Calculated properties

a-In-Ga-O (cation ratio In:Ga = 2:1), O atom (bonded to 3 In; 3.93 Å from the defect) at an O vacancy holding one H (charge +1; as H on metal; the missing O was bonded to 1 In and 2 Ga; nearest metals Ga at 1.9 Å, Ga at 2.5 Å, In at 2.6 Å, In at 2.9 Å and Ga at 3.6 Å) by r2SCAN (remark: not checked against measurements; a learned potential made the glass; without the cell's charged background, about 0.2 eV higher per unit of positive charge; with the core hole its sign may differ) → ΔE$_{B}$(O 1s, initial state) with respect to the pristine-film O average 0.22 eV, change in the atom's initial-state O 1s binding energy on introducing the defect 0.04 eV
amorphous In-Ga-Zn-O (In:Ga:Zn = 1:4:1), O atom (bonded to 1 In, 2 Ga and 1 Zn; 2.54 Å from the defect) at interstitial H (charge -1; as H on metal; nearest metals Ga at 1.6 Å, Ga at 1.6 Å, Ga at 2.5 Å, Ga at 3.1 Å and Ga at 3.3 Å) by r2SCAN (remark: not checked against measurements; a learned potential made the glass; usually not the lowest form at this charge; includes a lasting rearrangement of the glass; without the cell's charged background, about 0.2 eV higher per unit of positive charge; with the core hole its sign may differ) → ΔE$_{B}$(O 1s, initial state) with respect to the pristine-film O average 0.17 eV, change in the atom's initial-state O 1s binding energy on introducing the defect 0.14 eV
amorphous Ga-Zn oxide (Ga:Zn = 1:2), O atom (bonded to 1 Ga and 2 Zn; 3.35 Å from the defect) at an O vacancy holding one H (charge +1; as H on metal; the missing O was bonded to 4 Zn; nearest metals Zn at 1.7 Å, Zn at 2.0 Å, Zn at 2.2 Å, Zn at 2.7 Å and Zn at 3.2 Å) by r2SCAN (remark: not checked against measurements; a learned potential made the glass; without the cell's charged background, about 0.2 eV higher per unit of positive charge; with the core hole its sign may differ) → ΔE$_{B}$(O 1s, initial state) with respect to the pristine-film O average -0.11 eV, change in the atom's initial-state O 1s binding energy on introducing the defect 0.04 eV
amorphous In-Ga-Zn oxide (In:Ga:Zn = 4:1:1), O atom (bonded to 3 In; 3.95 Å from the defect) at an O vacancy with one H 4.0 Å away (charge -1; as H on metal; the missing O was bonded to 4 In; the metals nearest to the vacant site are In at 1.7 Å, In at 1.9 Å, In at 2.0 Å, Zn at 3.7 Å and Ga at 3.8 Å) by r2SCAN (remark: not checked against measurements; a learned potential made the glass; metals trap two of the electrons, and in HSE06 such forms are almost never as stable as charge +1; without the cell's charged background, about 0.2 eV higher per unit of positive charge; with the core hole its sign may differ) → ΔE$_{B}$(O 1s, initial state) with respect to the pristine-film O average -0.37 eV, change in the atom's initial-state O 1s binding energy on introducing the defect -0.08 eV
a-Ga-Zn-O (cation ratio Ga:Zn = 1:1), O atom (bonded to 2 Ga and 2 Zn; 3.02 Å from the defect) at an O vacancy with one H 2.4 Å away (charge -1; as H on metal; the missing O was bonded to 1 Ga and 2 Zn; the metals nearest to the vacant site are Ga at 1.4 Å, Zn at 1.6 Å, Zn at 1.7 Å, Ga at 3.3 Å and Ga at 3.4 Å) by r2SCAN (remark: not checked against measurements; a learned potential made the glass; metals trap two of the electrons; without the cell's charged background, about 0.2 eV higher per unit of positive charge; with the core hole its sign may differ) → ΔE$_{B}$(O 1s, initial state) with respect to the pristine-film O average 0.44 eV, change in the atom's initial-state O 1s binding energy on introducing the defect -0.19 eV
amorphous In-Ga oxide (In:Ga = 1:2), O atom (bonded to 1 In and 2 Ga; 2.93 Å from the defect) at an O vacancy (charge 0; the missing O was bonded to 1 In and 2 Ga; nearest metals Ga at 1.2 Å, In at 2.2 Å, Ga at 2.6 Å, Ga at 2.8 Å and Ga at 3.5 Å) by r2SCAN (remark: not checked against measurements; a learned potential made the glass; with the core hole its sign may differ) → ΔE$_{B}$(O 1s, initial state) with respect to the pristine-film O average 0.09 eV, change in the atom's initial-state O 1s binding energy on introducing the defect -0.23 eV
a-In-Zn-O (cation ratio In:Zn = 1:2), O atom (bonded to 2 In and 2 Zn; 2.71 Å from the defect) at an O vacancy with one H 4.2 Å away (charge -1; as H on metal; the missing O was bonded to 2 In and 2 Zn; the metals nearest to the vacant site are In at 1.6 Å, Zn at 2.0 Å, Zn at 2.5 Å, In at 3.1 Å and Zn at 3.3 Å) by r2SCAN (remark: not checked against measurements; a learned potential made the glass; it may ionize in a larger cell; metals trap two of the electrons, and in HSE06 such forms are almost never as stable as charge +1; without the cell's charged background, about 0.2 eV higher per unit of positive charge; with the core hole its sign may differ) → ΔE$_{B}$(O 1s, initial state) with respect to the pristine-film O average 0.45 eV, change in the atom's initial-state O 1s binding energy on introducing the defect 0.13 eV
amorphous In-Ga-Zn-O (In:Ga:Zn = 1:1:2), O atom (bonded to 1 In and 3 Zn; 3.02 Å from the defect) at an O vacancy holding one H (charge -1; as H on metal; the missing O was bonded to 1 In, 1 Ga and 2 Zn; nearest metals In at 2.0 Å, Zn at 2.0 Å, Zn at 2.1 Å, Ga at 2.2 Å and Zn at 3.4 Å) by r2SCAN (remark: not checked against measurements; a learned potential made the glass; metals trap two of the electrons, and in HSE06 such forms are almost never as stable as charge +1; without the cell's charged background, about 0.2 eV higher per unit of positive charge; with the core hole its sign may differ) → ΔE$_{B}$(O 1s, initial state) with respect to the pristine-film O average -0.46 eV, change in the atom's initial-state O 1s binding energy on introducing the defect -0.18 eV
amorphous In-Ga-Zn-O (In:Ga:Zn = 2:3:1), O atom (neighbours Ga at 1.86 Å (which has 5 O), Ga at 1.87 Å (4 O), Ga at 1.93 Å (5 O)), defect-free, quenched sample 4 by r2SCAN (remark: not checked against measurements; a learned potential made the glass) → ΔE$_{B}$(O 1s, initial state) with respect to the pristine-film O average 0.62 eV
a-Ga-Zn-O (cation ratio Ga:Zn = 2:1), O atom (bonded to 2 Ga and 1 Zn; 3.09 Å from the defect) at an O vacancy (charge 0; the missing O was bonded to 3 Ga; nearest metals Ga at 1.4 Å, Ga at 1.9 Å, Ga at 2.7 Å, Zn at 3.2 Å and Ga at 3.5 Å) by r2SCAN (remark: not checked against measurements; a learned potential made the glass; with the core hole its sign may differ) → ΔE$_{B}$(O 1s, initial state) with respect to the pristine-film O average 0.11 eV, change in the atom's initial-state O 1s binding energy on introducing the defect 0.01 eV
amorphous In-Ga-Zn oxide (In:Ga:Zn = 3:2:1), O atom (bonded to 3 In and 1 Ga; 3.84 Å from the defect) at an O vacancy holding one H (charge -1; as H on metal; the missing O was bonded to 1 In, 1 Ga and 1 Zn; nearest metals In at 1.7 Å, Ga at 1.8 Å, Ga at 2.7 Å, Ga at 3.1 Å and In at 3.7 Å) by r2SCAN (remark: not checked against measurements; a learned potential made the glass; metals trap two of the electrons, and in HSE06 such forms are almost never as stable as charge +1; includes a lasting rearrangement of the glass; without the cell's charged background, about 0.2 eV higher per unit of positive charge; with the core hole its sign may differ) → ΔE$_{B}$(O 1s, initial state) with respect to the pristine-film O average 0.00 eV, change in the atom's initial-state O 1s binding energy on introducing the defect -0.24 eV
amorphous In-Ga-Zn oxide (In:Ga:Zn = 2:1:3), O atom (neighbours Zn at 1.99 Å (which has 4 O), In at 2.12 Å (4 O), In at 2.19 Å (6 O), In at 2.29 Å (5 O); 2.43 Å from the defect) at an O vacancy holding one H (charge +1; as H on metal; the missing O was bonded to 4 In; nearest metals In at 2.1 Å, In at 2.2 Å, In at 2.4 Å, In at 2.7 Å and Zn at 3.0 Å) by r2SCAN (remark: not checked against measurements; a learned potential made the glass; without the cell's charged background, about 0.2 eV higher per unit of positive charge; with the core hole its sign may differ) → ΔE$_{B}$(O 1s, initial state) with respect to the pristine-film O average 0.65 eV, change in the atom's initial-state O 1s binding energy on introducing the defect 0.57 eV